AlBP₂ (P4̄m2, tetragonal) / PBEsol / theoretical smallest valence-to-conduction band gap at the same k-point: 0.402 eV